At the LAK on r2SCAN geometries level, an In atom (bonded to 5 O; 2.63 Å from the defect) at an O vacancy (charge 0; the missing O was bonded to 3 In; nearest metals In at 1.8 Å, In at 2.0 Å, In at 2.6 Å, Ga at 3.4 Å and Ga at 4.0 Å) in amorphous indium gallium zinc oxide with an atomic ratio of In:Ga:Zn = 1:2:1 (remark: such values missed their lab check, which had only other elements; a learned potential made the glass; includes a lasting rearrangement of the glass) shows a quadrupole coupling C_Q of ¹¹⁵In of -279 MHz.